First-principles data

- PdCoTi₂ (No. 65): HSE06 theoretical energy gap 0.00 eV
- La2Pd4Ga3Si (C222), Zn substituting for Ga (4-fold site), 1 in 9: r²SCAN+D3(BJ) DOS within ~0.4 eV of E_F 0.548 states/eV per atom
- Ta₃Hf (No. 123): LDA (VWN) DOS within ~0.4 eV of E_F 1.499 states/eV per atom
- SnS (P21/m), neutral S vacancy, 32-atom cell, Sn-rich: rVV10 formation energy 0.96 eV
- BiPt₂Y₂ (No. 127): BEEF-vdW (remark: doubtful) DOS within ~0.2 eV of E_F 0.418 states/eV per atom
- Pt2Ni2GeSi (P4mm), neutral Ge-on-Ni antisite, 24-atom cell, from the pure elements: MACE-MPA-0 (machine-learned potential) formation energy 1.95 eV
- (110) AgAuZr₄ surface (No. 123), 4.6 Å thin film: r2SCAN surface energy γ 1.71 J/m^2
- ZrTa2Ir9 (P4/mmm), neutral Ta vacancy, 24-atom cell: BEEF-vdW DOS within ~0.4 eV of E_F 0.787 states/eV per atom
- AlY₃Se₂, (001)-oriented film, slab thickness of about 13 Å, indexed in the ordered cell, Y atoms nearest the surface replaced with Sc: HSE06 theoretical energy gap 0.00 eV
- InGa7PSb7 (Cm): HSE06 theoretical largest spacing between adjacent energy levels near the Fermi level 0.726 eV, theoretical ε(lowest unoccupied) − ε(highest occupied) 0.726 eV
- Co₉Ir₁₅Ru₁₀Cu₂ (No. 157), closely spaced impurity pair: CHGNet 0.3.0 (machine-learned potential) binding energy E_b of the defect pair (negative for attraction) -0.135 eV
- BiGaIn₆ (No. 123), neutral Bi-on-Ga antisite, 32-site supercell: r²SCAN+D4 DOS within ~0.4 eV of E_F 0.473 states/eV per atom
- (100) Pt₂LaGe surface (No. 62), 3.8 Å thin film: HSE06 electron work function 3.57 eV
- ZnBeSi₂As₄ (No. 82), substitutional Hg on the Zn site, site fraction 1/4: HSEsol theoretical largest spacing between adjacent energy levels near the Fermi level 1.663 eV, theoretical ε(lowest unoccupied) − ε(highest occupied) 1.663 eV
- GaInSTe (No. 6), neutral Ga-on-In antisite (next to 1 In and 3 S), 32-atom supercell, referenced to the pure elements: LDA (remark: doubtful: it includes the strain energy of another functional's geometry) formation energy 0.00 eV
- Ta3W5 (Im-3m), neutral N interstitial, 32-atom cell: PBEsol DOS within ~0.4 eV of E_F 0.465 states/eV per atom
- Pb3SnO6 (R-3), Bi substituting for Sn, 1 in 4: HLE17 theoretical largest spacing between adjacent energy levels near the Fermi level 0.570 eV, theoretical ε(lowest unoccupied) − ε(highest occupied) 0.000 eV
- GaIr₄Y₄ (No. 12), neutral Ir self-interstitial, 27-atom supercell, referenced to the pure elements: HSE06 (remark: doubtful: it includes the strain energy of another functional's geometry) formation energy 1.27 eV
- Hf4S2Se5Te (Pm): HSE06+D3(BJ) (remark: doubtful) theoretical largest spacing between adjacent energy levels near the Fermi level 0.432 eV
- (001) Ni₄Nb surface (No. 74), 6.1 Å thin film: HSE06 DOS within ~0.2 eV of E_F 0.753 states/eV per atom
- (100) CuAuPtTi surface (No. 119), 5.8 Å thin film: MGGAC DOS within ~0.2 eV of E_F 0.933 states/eV per atom
- Mg₂C₃ (No. 58), substitutional Zn on the C site (2-fold site), site fraction 1/24: LDA (remark: doubtful: it includes the strain energy of another functional's geometry) ΔE_sub 4.68 eV
- (101) CoW₂ surface (No. 140), 11.1 Å thin film: PBEsol electron work function 4.80 eV
- (100) Pt₂Ti₂Mg surface (No. 127), 3.8 Å thin film: HSE12s (remark: doubtful: it includes the strain energy of another functional's geometry) surface energy γ 1.94 J/m^2